Computed values

At the PBEsol (partly with r2SCAN force constants) + T-matrix and Boltzmann transport level, the point defect B_Ga in α-gallium(III) oxide (space group #167) (q = +4, B relaxed off-site, no electron–phonon scattering, defect density 1e20 cm⁻³, isotropic average) (remark: the same calculation in r2SCAN missed its lab check on dopants that give free carriers; the defect's scattering is probably a little low; rough, as an atom is too loosely held to be harmonic) shows a phonon thermal conductivity at 300 K with defect-induced force-constant changes but no mass difference of 8.87 W/(m·K). At the r2SCAN+rVV10 level, one Sc atom on free-standing monolayer 1T-PtS2 with two S vacancies, one in each face and as close as they can be (where it lands) shows a Bader charge on the Sc atom of 1.74 e, a Hirshfeld magnetic moment of Sc of 0.07 Bohr magnetons, a spin moment of the whole cell (N↑ − N↓) of 1 Bohr magnetons, a r_min(Sc–Pt) of 2.46 Å and a r_min(Sc–S) of 2.49 Å. At the LAK on r2SCAN geometries level, InAlP2 (P-4m2) with C on 12.5% of the Al sites (1.4×10²¹ cm⁻³) (ordered alloy, periodic array of neutral dopants, at the undoped r2SCAN lattice, site symmetry m, no spin-orbit coupling) (remark: not checked against measurements; another form is close in energy, and other methods may prefer it; the valence band edge is ill-defined) shows a calculated centroid of the lowest majority-spin in-gap impurity band above the VBM of 0.58 eV, a calculated bottom of the lowest-lying majority-spin impurity band within the bandgap, relative to the VBM of 0.45 eV, a calculated top of the lowest majority-spin impurity-derived gap band above Ev of 0.68 eV, an electron occupancy of the lowest spin-up (majority) impurity band in the gap of 100 %, a C-projected weight of the lowest spin-majority gap impurity band of 30 % and a share on C's neighbours of the lowest majority-spin impurity band in the gap of 29 %. At the HISS + transition-state theory with r2SCAN prefactors level, a substitutional fluorine impurity (F_O) in amorphous In-Ga-Zn-O of composition In:Ga:Zn = 1:1:2 (average over sites) (remark: a learned potential made the glass; not checked against measurements; a lower hop is often missed; one hop doesn't show how mobile it is) shows a lg of the lowest-barrier F migration-hop rate in s⁻¹, charge +1, at 100 °C of -10.0, a lg of the lowest-barrier F migration-hop rate in s⁻¹, charge +1, at 250 °C of -3.3 and a lg of the lowest-barrier F migration-hop rate in s⁻¹, charge +1, at 400 °C of 0.4.